{"formula": "orthorhombic LiLa2HfS5", "sg": "Cmc21", "xc": "r2SCAN", "first-neighbor distance r(Li–S) [Å]": 2.29, "first-neighbor distance r(Hf–S) [Å]": 2.42, "first-neighbor distance r(La–S) [Å]": 2.89}
{"formula": "K4La3PrS8", "sg": "R-3m", "xc": "r2SCAN+rVV10", "first-neighbor distance r(Pr–S) [Å]": 2.89, "first-neighbor distance r(La–S) [Å]": 2.90, "first-neighbor distance r(K–S) [Å]": 3.22}
{"formula": "cubic Hf4Pd7Ga6", "sg": "Im-3m", "xc": "r2SCAN", "first-neighbor distance r(Pd–Ga) [Å]": 2.56, "first-neighbor distance r(Hf–Pd) [Å]": 2.91}
{"formula": "tetragonal Sr2NiRh4Sn3", "sg": "P-4m2", "xc": "r2SCAN", "first-neighbor distance r(Ni–Rh) [Å]": 2.58, "first-neighbor distance r(Rh–Sn) [Å]": 2.58, "first-neighbor distance r(Sr–Rh) [Å]": 3.38}
{"formula": "trigonal RbK2Tb(PO4)2", "sg": "P-3m1", "xc": "r2SCAN", "first-neighbor distance r(P–O) [Å]": 1.50, "first-neighbor distance r(Tb–O) [Å]": 2.25, "first-neighbor distance r(K–O) [Å]": 2.57, "first-neighbor distance r(Rb–O) [Å]": 3.14}
{"formula": "Ag3RuBr6Cl2", "sg": "C2/m", "xc": "r2SCAN+rVV10", "first-neighbor distance r(Ru–Br) [Å]": 2.48, "first-neighbor distance r(Ag–Cl) [Å]": 2.53}
{"formula": "V3O5F3", "sg": "Cc", "xc": "r2SCAN+U", "first-neighbor distance r(V–O) [Å]": 1.64, "first-neighbor distance r(V–F) [Å]": 1.89}
{"formula": "tetragonal GdPt2Ge2", "sg": "P4/nmm", "xc": "r2SCAN", "first-neighbor distance r(Pt–Ge) [Å]": 2.43, "first-neighbor distance r(Gd–Ge) [Å]": 3.28}
{"formula": "NbB5O10", "sg": "P21/c", "xc": "r2SCAN", "first-neighbor distance r(B–O) [Å]": 1.33, "first-neighbor distance r(Nb–O) [Å]": 1.83}
{"formula": "tetragonal Sc3FeRh4", "sg": "P4/mmm", "xc": "r2SCAN", "first-neighbor distance r(Fe–Rh) [Å]": 2.65, "first-neighbor distance r(Sc–Rh) [Å]": 2.76}
{"formula": "monoclinic RbHgV2Br8", "sg": "C2/m", "xc": "r2SCAN+U+rVV10", "first-neighbor distance r(V–Br) [Å]": 2.36, "first-neighbor distance r(Hg–Br) [Å]": 3.15, "first-neighbor distance r(Rb–Br) [Å]": 3.42}
{"formula": "Rh2IrAl8", "sg": "Cm", "xc": "r2SCAN", "first-neighbor distance r(Rh–Al) [Å]": 2.47, "first-neighbor distance r(Ir–Al) [Å]": 2.56}
{"formula": "monoclinic ZrTiNb", "sg": "Pm", "xc": "r2SCAN", "first-neighbor distance r(Ti–Nb) [Å]": 2.77, "Zr–Zr nearest-neighbor distance [Å]": 2.91}
{"formula": "cubic CaIrP", "sg": "P213", "xc": "r2SCAN", "first-neighbor distance r(Ir–P) [Å]": 2.25, "first-neighbor distance r(Ca–P) [Å]": 3.00}
{"formula": "triclinic C11H17ClO2", "sg": "P-1", "xc": "r2SCAN+rVV10", "first-neighbor distance r(H–O) [Å]": 0.97, "first-neighbor distance r(C–H) [Å]": 1.08, "C–C nearest-neighbor distance [Å]": 1.33, "first-neighbor distance r(C–Cl) [Å]": 1.76}
{"formula": "C16H14N2O3", "sg": "P-1", "xc": "r2SCAN+rVV10", "first-neighbor distance r(H–N) [Å]": 1.03, "first-neighbor distance r(C–H) [Å]": 1.08, "first-neighbor distance r(C–O) [Å]": 1.21, "first-neighbor distance r(C–N) [Å]": 1.36, "C–C nearest-neighbor distance [Å]": 1.38}
{"formula": "orthorhombic NiSn2", "sg": "Cmce", "xc": "r2SCAN", "Ni–Ni nearest-neighbor distance [Å]": 2.68, "first-neighbor distance r(Ni–Sn) [Å]": 2.70}
{"formula": "tetragonal La2IrCuAs2O2", "sg": "P-4m2", "xc": "r2SCAN", "first-neighbor distance r(La–O) [Å]": 2.39, "first-neighbor distance r(Cu–As) [Å]": 2.44, "first-neighbor distance r(Ir–As) [Å]": 2.44}
{"formula": "monoclinic LaAuS2", "sg": "C2/m", "xc": "r2SCAN+rVV10", "first-neighbor distance r(Au–S) [Å]": 2.29, "first-neighbor distance r(La–S) [Å]": 2.89}
{"formula": "hexagonal ZrNb2B6", "sg": "P6/mmm", "xc": "r2SCAN", "B–B nearest-neighbor distance [Å]": 1.78, "first-neighbor distance r(Nb–B) [Å]": 2.47, "first-neighbor distance r(Zr–B) [Å]": 2.49}
{"formula": "rhombohedral Cu4BiP10", "sg": "R3m", "xc": "r2SCAN", "P–P nearest-neighbor distance [Å]": 2.19, "first-neighbor distance r(Cu–P) [Å]": 2.22, "first-neighbor distance r(Cu–Bi) [Å]": 2.88}
{"formula": "NaSbCl2F4", "sg": "P42/m", "xc": "r2SCAN", "first-neighbor distance r(Sb–F) [Å]": 1.92, "first-neighbor distance r(Na–F) [Å]": 2.28, "first-neighbor distance r(Sb–Cl) [Å]": 2.33}
{"formula": "rhombohedral Cu3RhO6", "sg": "R3", "xc": "r2SCAN", "first-neighbor distance r(Cu–O) [Å]": 1.95, "first-neighbor distance r(Rh–O) [Å]": 1.98}
{"formula": "monoclinic UBr3F", "sg": "C2/m", "xc": "r2SCAN+rVV10", "first-neighbor distance r(U–F) [Å]": 2.02, "first-neighbor distance r(U–Br) [Å]": 2.80}